a photovoltaic cell's simulation (drift-diffusion, with HSE06's gap and AMSET on r2SCAN's bands) run on MgHg₂Cd₂Te₅ in I-4m2, light: lamp, lifetime: 1, gap: HSE06, bands: semilocal finished: PV cell efficiency (lamp illumination) = 2.88 %, open-circuit voltage under lamp illumination = 0.16 V, short-circuit current density Jsc normalized to lamp irradiance = 388 mA/W, PV cell fill factor in lamplight = 46 %
a photovoltaic cell's simulation (drift-diffusion, with HSE06's gap and AMSET on r2SCAN's bands) run on CuGa₂AsTe₂ in I-4m2 finished: PV cell efficiency (lamp illumination) = 1.84 %, PV cell fill factor in lamplight = 39 %, short-circuit current density Jsc normalized to lamp irradiance = 455 mA/W, open-circuit voltage under lamp illumination = 0.10 V
a photovoltaic cell's simulation (drift-diffusion, with G0W0's gap and AMSET on r2SCAN's bands) run on Ba₃In₂O₆ in I4/mmm, light: lamp, lifetime: 1, gap: G0W0, bands: semilocal finished: PV cell efficiency (lamp illumination) = 0.047 %, open-circuit voltage under lamp illumination = 1.22 V, short-circuit current density Jsc normalized to lamp irradiance = 0 mA/W, PV cell fill factor in lamplight = 79 %
a photovoltaic cell's simulation (drift-diffusion, with HSE06's gap and AMSET on r2SCAN's bands) run on SrAu₂Se₂ in I4₁/amd finished: PV cell efficiency (lamp illumination) = 5.06 %, PV cell fill factor in lamplight = 77 %, short-circuit current density Jsc normalized to lamp irradiance = 64 mA/W, open-circuit voltage under lamp illumination = 1.02 V
a photovoltaic cell's simulation (drift-diffusion, with HSE06's gap and AMSET on r2SCAN's bands) run on Ag₃BiTe₃ in R-3 finished: PV cell efficiency (lamp illumination) = 0 %
a photovoltaic cell's simulation (drift-diffusion, with HSE06's gap and AMSET on r2SCAN's bands) run on Ba₃InAs₃ in Pnma finished: PV cell efficiency (lamp illumination) = 2.36 %, PV cell fill factor in lamplight = 43 %, short-circuit current density Jsc normalized to lamp irradiance = 395 mA/W, open-circuit voltage under lamp illumination = 0.14 V
a photovoltaic cell's simulation (drift-diffusion, with HSE06's gap and AMSET on r2SCAN's bands) run on YInSe₃ in R3m finished: PV cell efficiency (lamp illumination) = 14.1 %, PV cell fill factor in lamplight = 69 %, short-circuit current density Jsc normalized to lamp irradiance = 431 mA/W, open-circuit voltage under lamp illumination = 0.48 V
a photovoltaic cell's simulation (drift-diffusion, with HSE06's gap and AMSET on r2SCAN's bands) run on ZnAl₄As₄Se in R3m finished: PV cell efficiency (lamp illumination) = 4.27 %, PV cell fill factor in lamplight = 78 %, short-circuit current density Jsc normalized to lamp irradiance = 58 mA/W, open-circuit voltage under lamp illumination = 0.94 V
a photovoltaic cell's simulation (drift-diffusion, with HSE06's gap and AMSET on r2SCAN+U's bands) run on Cd₂OS in Pna2₁, light: lamp, lifetime: 1, gap: HSE06, bands: semilocal finished: PV cell efficiency (lamp illumination) = 26.551 %, open-circuit voltage under lamp illumination = 0.74 V, short-circuit current density Jsc normalized to lamp irradiance = 470 mA/W, PV cell fill factor in lamplight = 76 %
a photovoltaic cell's simulation (drift-diffusion, with HSE06's gap and AMSET on r2SCAN+U's bands) run on MgHg₂Se₃ in Imm2 finished: PV cell efficiency (lamp illumination) = 1.591 %, PV cell fill factor in lamplight = 39 %, short-circuit current density Jsc normalized to lamp irradiance = 396 mA/W, open-circuit voltage under lamp illumination = 0.10 V
a photovoltaic cell's simulation (drift-diffusion, with HSE06's gap and AMSET on r2SCAN's bands) run on ErZnAsO in P4/nmm finished: PV cell efficiency (lamp illumination) = 4.67 %, PV cell fill factor in lamplight = 72 %, short-circuit current density Jsc normalized to lamp irradiance = 95 mA/W, open-circuit voltage under lamp illumination = 0.68 V
a photovoltaic cell's simulation (drift-diffusion, with HSE06's gap and AMSET on r2SCAN's bands) run on MgSiAsP in I2₁2₁2₁ finished: PV cell efficiency (lamp illumination) = 4.5 %, PV cell fill factor in lamplight = 73 %, short-circuit current density Jsc normalized to lamp irradiance = 80 mA/W, open-circuit voltage under lamp illumination = 0.77 V
a photovoltaic cell's simulation (drift-diffusion, with HSE06's gap and AMSET on r2SCAN's bands) run on CsLaCdTe₃ in Cmcm finished: PV cell efficiency (lamp illumination) = 6.19 %, PV cell fill factor in lamplight = 82 %, short-circuit current density Jsc normalized to lamp irradiance = 61 mA/W, open-circuit voltage under lamp illumination = 1.24 V
a photovoltaic cell's simulation (drift-diffusion, with HSE06's gap and AMSET on r2SCAN's bands) run on ZnInAsSe in R3m finished: PV cell efficiency (lamp illumination) = 2.82 %, PV cell fill factor in lamplight = 45 %, short-circuit current density Jsc normalized to lamp irradiance = 414 mA/W, open-circuit voltage under lamp illumination = 0.15 V
a photovoltaic cell's simulation (drift-diffusion, with HSE06's gap and AMSET on r2SCAN's bands) run on CuCd₂GaTe₄ in I-42m finished: PV cell efficiency (lamp illumination) = 9.7 %, PV cell fill factor in lamplight = 62 %, short-circuit current density Jsc normalized to lamp irradiance = 454 mA/W, open-circuit voltage under lamp illumination = 0.34 V
a photovoltaic cell's simulation (drift-diffusion from r2SCAN+rVV10 and HSE06, with an input set by hand) run on Ca₈As₅Br in I-4, light: lamp, lifetime: 1, gap: HSE06, bands: semilocal, shift: -0.47 (remark: with an input set by hand) finished: PV cell efficiency (lamp illumination) = 20.87 %, open-circuit voltage under lamp illumination = 0.66 V, short-circuit current density Jsc normalized to lamp irradiance = 421 mA/W, PV cell fill factor in lamplight = 75 %